First-principles data

| compound | symmetry | system | method | surface formation energy [J m⁻²] |
|---|---|---|---|---|
| AuAlS2 | P2/c | (010) surface, 3.5 Å film | HSE | 0.05 |